Simulation summary

* tin(II) sulfide (space group P-1, triclinic): r2SCAN+rVV10 and r2SCAN effective longitudinal optical phonon frequency 29 meV
* Sc-Rh-Ir compound Sc4RhIr2 (space group R-3m, rhombohedral): PBEsol with spin–orbit coupling (1/ρ)(dρ/dT) at 300 K 0.37 % per K, ρ(77 K) 3.5 μΩ·cm, 8 nm wire resistivity at 300 K along the best of three axes 41 μΩ·cm, current-weighted carrier mean free path ℓ (300 K) 8.2 nm, transport relaxation time τ_tr (Drude model, 300 K) 18 fs, electronic thermal conductivity κ_e at 300 K estimated using the Wiedemann-Franz law 31 W/mK
* chromium vanadium sulfide (Cr2VS4) (space group C2/m, monoclinic): DFT (r2SCAN) specific heat c_v at 298 K 0.540 J/(g K)
* nickel vanadium fluoride (NiVF6) (space group P-1, triclinic): r2SCAN+U energy above hull (E_hull) 0.0 meV per atom, ρ 3.87 g/cc